DFT results

## Hf1 O7 Si2 Tl2 (P2₁/m, No. 11)
r2SCAN results
conduction-band effective mass at 19° from the c axis: 0.60 m_e
b-axis electron effective mass: 0.96 m_e
effective electron mass at 19° to the a* axis: 1.9 m_e